Calculations on the H–Se complex (H$_\text{i}$–Se$_\text{Si}$) in diamond cubic elemental silicon [Fd$\bar{3}$m, no. 227] (charge 0, C3v symmetry, atom: the defect's H, with 1 Si as neighbours) with r2SCAN (remark: a nearby empty level may soften the modes too much) yield an Einstein frequency along the stiffest axis (all other atoms fixed) of 1918 cm⁻¹, an Einstein-oscillator wavenumber ν̃_E for one atom vibrating along its second-stiffest axis in an otherwise rigid lattice of 796 cm⁻¹ and a single-atom vibrational frequency in the softest direction with all other atoms frozen of 796 cm⁻¹. Calculations on In on Hf's site next to N on O's site in monoclinic HfO2 [P21/c] (charge +1, at a 3-fold site of O, C1 symmetry, atom: the defect's N, with 1 O and 2 Hf as neighbours) with r2SCAN yield an Einstein frequency along the stiffest axis (all other atoms fixed) of 761 cm⁻¹, an Einstein-oscillator wavenumber ν̃_E for one atom vibrating along its second-stiffest axis in an otherwise rigid lattice of 585 cm⁻¹ and a single-atom vibrational frequency in the softest direction with all other atoms frozen of 348 cm⁻¹. With r2SCAN, we obtain for C on Si's site next to interstitial H in β-Si3N4 [P63/m] (charge -1, Cs symmetry, atom: the defect's C, with 1 H and 3 N as neighbours) (remark: the defect has a further local mode, which wasn't calculated) an Einstein frequency along the stiffest axis (all other atoms fixed) of 1100 cm⁻¹, an Einstein-oscillator wavenumber ν̃_E for one atom vibrating along its second-stiffest axis in an otherwise rigid lattice of 877 cm⁻¹ and a single-atom vibrational frequency in the softest direction with all other atoms frozen of 716 cm⁻¹. Calculations on P on Si's site in α-quartz SiO2 [P3221] (charge +1, C2 symmetry, atom: the defect's P, with 4 O as neighbours) with r2SCAN yield an Einstein frequency along the stiffest axis (all other atoms fixed) of 780 cm⁻¹, an Einstein-oscillator wavenumber ν̃_E for one atom vibrating along its second-stiffest axis in an otherwise rigid lattice of 759 cm⁻¹ and a single-atom vibrational frequency in the softest direction with all other atoms frozen of 751 cm⁻¹. Calculations on N incorporated on the O sublattice (NO) in α-aluminium oxide [R$\bar{3}$c, no. 167] (charge 0, C2 symmetry, atom: the defect's N, with 4 Al as neighbours) with HSE06 at r2SCAN's lattice yield an Einstein frequency along the stiffest axis (all other atoms fixed) of 694 cm⁻¹. Calculations on the O–B complex (OC–BC) in 4H-carborundum (4H polytype, charge -1, C1 symmetry, atom: the defect's O, with 2 Si as neighbours) with RPBE at r2SCAN's lattice yield an Einstein frequency along the stiffest axis (all other atoms fixed) of 783 cm⁻¹.